Compound, Symmetry, System, Method, Remark, Result, measured
Al2 As5 In4 Sb1, "P1, triclinic", "Ge atom occupying an Al lattice site (site 1 of 2), 1 in 4", DFT-PBEsol, -, substitution energy 1.25 eV, -
Cd1 Mg1 O5 Zn3, "Cm, monoclinic", -, MACE-MPA-0 (machine-learned potential), -, ΔEf -1.71 eV/atom, -
platinum, "Fm-3m, cubic", "(111)-oriented surface, 15.9 Å film", DFT-PBEsol, -, surface formation energy 1.88 J m-2, Pt (Fm-3m): mean surface energy = 2.28 J/m² (polycrystal)
Mo5 Nb1, "P2/m, monoclinic", "(100)-oriented surface, 11.0 Å film", PET-MAD-S 1.6 (machine-learned potential), -, surface formation energy 3.19 J m-2, -
C6 Hf5 Sn1, "P-62m, hexagonal", -, SCAN, doubtful: it includes the strain energy of another functional's geometry, mixing enthalpy with respect to P63mc SnC and P63mc HfC 100.4 meV per atom, -
4H-carborundum, -, "B atom occupying a Si lattice site (site 1 of 2), 6.25% B", rev-vdW-DF2, -, theoretical largest energy gap near the Fermi level 2.106 eV; theoretical HOMO-LUMO energy gap ΔEHL 0.000 eV, "undoped SiC (4H, P63mc): band gap = 3.26 eV (300 K)"
magnesium metasilicate, "C2/m, monoclinic", "Cl atom occupying an O lattice site (site 2 of 3), 1 in 18", SevenNet-0+D3(BJ) (machine-learned potential), -, substitution energy 4.97 eV, -
C4 Ge1 Si3 Sn2, "Cm, monoclinic", "neutral Sn-on-Si antisite defect (next to 3 C), 30-atom cell", AM05, -, DOS within ~0.4 eV of EF 0.114 states/eV per atom, -
WCrSi4, C2/m, -, DFT (LDA), -, DOS within ~0.2 eV of EF 0.131 states/eV per atom, -
Fe1 Ni1, "P-6m2, hexagonal", "(11-20)-oriented surface, 4.9 Å film", DFT-PBEsol, -, maximum site-projected spin moment 2.933 μ_B, -
B2 TiRu, Pm-3m, "(110) surface, 8.7 Å film", DFT-PBE, -, E_vac − EF 4.55 eV, -
Al2 Co3 Fe1, "P-3m1, trigonal", -, DFT-PBEsol, -, V/N 11.2 Å^3/atom, -
L10 PdNi, P4/mmm, -, EAM (force field), without LO-TO splitting, maximum zone-center phonon frequency (no LO-TO splitting) 254 cm^-1, -
Ga1 In1 N2, "Cm, monoclinic", "(010)-oriented surface, 15.1 Å film", DFT-PBEsol, -, EA 4.77 eV, -
zirconium(IV) carbide, -, "(110) slab, about 8 Å thick, with Hf for the outermost Zr", DFT-PBEsol, -, theoretical energy gap 0.00 eV, -
Hg1 S2 Zn1, "P3m1, trigonal", "(11-20)-oriented surface, 3.9 Å film", AM05, doubtful: it includes the strain energy of another functional's geometry, surface formation energy 0.23 J m-2, -
C6 Pb1 Si5, "P31m, trigonal", "(10-10)-oriented surface, 4.8 Å film", DFT-PBE, -, valence band maximum below the vacuum level 5.40 eV, -
Co1 Ni1, "R-3m, rhombohedral", "(10-10)-oriented surface, 3.5 Å film", PET-OMat-S (machine-learned potential), -, surface formation energy 2.43 J m-2, -
α-quartz silicon(IV) oxide, -, "(0001)-oriented surface, 7.3 Å film", DFT (r2SCAN), -, EA 4.45 eV, SiO2 (phase not stated): electron affinity = 0.9 eV
Hf3SnSe2S6, -, sheet, RPBE, -, valence band maximum below the vacuum level 6.21 eV, -
Hf1 Se4 Sn1, "P2/m, monoclinic", -, PBE+D3(BJ), -, lattice parameter along the a axis 6.020 Å; b 3.753 Å; lattice constant c 6.684 Å; volumetric mass density 6.744 g/cm³; mean distance to the closest neighbouring atom 2.686 Å; angle between the a and c axes of the conventional cell 91.55 °, -
Sn2SSe3, Cm, "sheet, 2 layers", PBEsol+D3, doubtful, valence band maximum below the vacuum level 6.09 eV, -
C1 N2 Ta3, "Amm2, orthorhombic", "(010)-oriented surface, 18.5 Å film", DFT (LDA), -, E_vac − EF 4.55 eV, -
indium monoantimonide, -, "(10-10) slab, about 12 Å thick", PBE+D3, -, theoretical energy gap 0.63 eV, -